hybrid DFT (HSE06) predicts that AgInTeSe (Cc, no. 9) has a calculated band gap of 0.92 eV.